Simulation summary

MACE-MPA-0+D3(BJ) (machine-learned potential) run on Ca₂SrS₃ [P-3m1, No. 164] finished: B0 = 59 GPa
HSE06 hybrid DFT run on PbSn₂Ta₃Se₆ [P-62m, No. 189] finished: B0 = 62 GPa
DFT (PBEsol) run on ZnSrCs₂Br₆ [Fm-3m, No. 225] finished: B0 = 25 GPa
MACE-MPA-0 (machine-learned potential) run on Ga₂Pd₃Ba [P6/mmm, No. 191] finished: B0 = 75 GPa